First-principles data

* zinc-blende BP (F-43m), interstitial Cu, with the pure elements as reservoirs: rev-vdW-DF2 with HSE06 band edges (remark: a lower state may be missing; not checked against measurements) ΔHf (EF = E_VBM + Eg/2) 4.10 eV, ground-state defect charge for EF − EV = Eg/2 1 e
* YAG (YAG), substitutional sulfur impurity at the oxygen site, Δμi = 0 for all elements, relative to the elemental phases: HSE06 hybrid DFT (remark: not checked against measurements) ΔHf (EF = E_VBM + Eg/2) 5.07 eV, ground-state defect charge for EF − EV = Eg/2 0.00 e, energy of formation for net charge +4 with the electron chemical potential at the VBM -2.40 eV, energy of formation for net charge +2 with the electron chemical potential at the VBM 1.22 eV, energy of formation for net charge 0 with the electron chemical potential at the VBM 5.07 eV
* Al7BN8 (Cm), Y on Al's site, an ordered alloy, on the 4b site with 4 N neighbours at a mean 1.90 Å, with the pure elements as reservoirs: HSE06 hybrid DFT (remark: a hybrid suits this metal reservoir poorly; not checked against measurements) ΔHf (EF = E_VBM + Eg/2) 1.35 eV, ground-state defect charge for EF − EV = Eg/2 0.00 e, energy of formation for net charge +3 with the electron chemical potential at the VBM -1.62 eV, energy of formation for net charge +2 with the electron chemical potential at the VBM -1.08 eV, energy of formation for net charge 0 with the electron chemical potential at the VBM 1.35 eV, energy of formation for net charge -2 with the electron chemical potential at the VBM 10.29 eV
* In3AlAs4 (P-43m), Sb on In's site, an ordered alloy, with the pure elements as reservoirs: HSE06 hybrid DFT (remark: not checked against measurements) ΔHf (EF = E_VBM + Eg/2) 1.55 eV, ground-state defect charge for EF − EV = Eg/2 2 e, energy of formation for net charge +2 with the electron chemical potential at the VBM 0.52 eV, energy of formation for net charge +1 with the electron chemical potential at the VBM 1.25 eV
* rutile (titanium dioxide), substitutional bromine impurity at the oxygen site, Δμi = 0 for all elements, relative to the elemental phases: r2SCAN with HSE06 band edges (remark: not converged with the cell's size; not checked against measurements) ΔHf (EF = E_VBM + Eg/2) 4.46 eV, ground-state defect charge for EF − EV = Eg/2 1 e
* trigonal tellurium, interstitial boron atom, Δμi = 0 for all elements, relative to the elemental phases: rev-vdW-DF2 with HSE06 band edges (remark: an unsure finite-size correction; a lower state may be missing; not checked against measurements) ΔHf (EF = E_VBM + Eg/2) 2.29 eV, ground-state defect charge for EF − EV = Eg/2 1 e
* h-BN (P63/mmc), Li on B's site, with the pure elements as reservoirs: rev-vdW-DF2 with HSE06 band edges (remark: not converged with the cell's size; not checked against measurements) ΔHf (EF = E_VBM + Eg/2) 6.08 eV, ground-state defect charge for EF − EV = Eg/2 -1 e
* hawleyite (cadmium sulfide), substitutional antimony impurity at the cadmium site, Δμi = 0 for all elements, relative to the elemental phases: r2SCAN with HSE06 band edges (remark: not checked against measurements) ΔHf (EF = E_VBM + Eg/2) 1.85 eV, ground-state defect charge for EF − EV = Eg/2 1 e
* monoclinic arsenic telluride, substitutional tin impurity at the tellurium site, at the 4i position with 3 As nearest neighbours, average bond length 2.80 Å, with elemental reservoirs: r2SCAN+rVV10 with HSE06 band edges (remark: not checked against measurements) ΔHf (EF = E_VBM + Eg/2) 1.07 eV, ground-state defect charge for EF − EV = Eg/2 -1 e
* hexagonal gallium nitride, substitutional cadmium impurity at the gallium site, Δμi = 0 for all elements, relative to the elemental phases: rev-vdW-DF2 with HSE06 band edges (remark: not checked against measurements) ΔHf (EF = E_VBM + Eg/2) 3.23 eV, ground-state defect charge for EF − EV = Eg/2 -1 e
* 3C-SiC (F-43m), Cr on Si's site, with the pure elements as reservoirs: rev-vdW-DF2 with HSE06 band edges (remark: not checked against measurements) ΔHf (EF = E_VBM + Eg/2) 2.54 eV, ground-state defect charge for EF − EV = Eg/2 0.00 e
* HfZrO4 (Cmmm), As on O's site, on the 4g site with 1 Hf + 2 Zr neighbours at a mean 2.10 Å, in the growth that favours it most, with chemical potentials relative to the elements of 0 eV for As and -4.18 eV for O: r2SCAN with HSE06 band edges (remark: the host itself is unstable; the chemical potentials are unsure; not checked against measurements) ΔHf (EF = E_VBM + Eg/2) 3.20 eV